[MACE-MPA-0 (machine-learned potential)] Na2CrF4(010) slab (space group P2_1/c), 18.7 Å film: surface energy per unit area = 0.4 J m⁻²
[WC] TiPdP, (001)-oriented film, about 11 Å thick (on the ordered crystal's own axes), with V for the outermost Ti: net magnetic moment μ = 0.3 μB per atom
[PBEsol] Ba4PdCuZn2 (space group P-6m2), (11-20) surface, 4.5 Å film: work function Φ = 2.5 eV
[BEEF-vdW] TiTa5Al2C4 (space group P-3m1), neutral Al vacancy, 48-atom cell: electronic density of states near the Fermi level (within about 0.4 eV) = 0.337 states/eV per atom
[WC] W5Si3 (space group C2/c): electronic density of states near the Fermi level (within about 0.4 eV) = 0.590 states/eV per atom
[r²SCAN] Sr2CuP2O8(001) slab (space group C2/m), 12.6 Å film (remark: not the ground state): CBM depth below vacuum = 4.5 eV
[LDA] Sr2Ag4Te3S (space group Amm2): CBM effective mass = 0.09 m₀
[r2SCAN+rVV10] SrCoRuGe2(100) slab (space group I-4m2), 6.2 Å film: surface energy per unit area = 1.8 J m⁻²
[vdW-DF] InSb3S2Te4 (space group P1), sheet, 1 layer: CBM effective mass = 0.51 m₀
[HSE06] BaZnAl3 (space group I4mm): electronic density of states near the Fermi level (within about 0.4 eV) = 0.281 states/eV per atom
[SevenNet-0 (machine-learned potential)] PdGaF6 (space group P-1), neutral gallium monovacancy (V_Ga), 32-atom cell, from the pure elements: formation energy E_f = 7.6 eV
[HSE12] D019 WIr3 (space group P6_3/mmc), antimony incorporated on the tungsten sublattice (Sb_W), 16.7% Sb: electronic density of states near the Fermi level (within about 0.4 eV) = 0.376 states/eV per atom
[HSE06] Ba3Sc2NbO9 (space group P-3m1), neutral Ba vacancy (site 1 of 2), 30-atom cell: electronic density of states near the Fermi level (within about 0.4 eV) = 0.487 states/eV per atom
[PBEsol] Hf3TiMn3Ir (space group Pmmm): bulk elastic modulus = 189 GPa
[PET-OMat-S (machine-learned potential)] VNbO4 (space group C2/m): cell volume per atom = 13 Å3/atom
[r²SCAN] CsPdBr3 (space group C2/c), (110) surface, 12.7 Å film: CBM depth below vacuum = 4.1 eV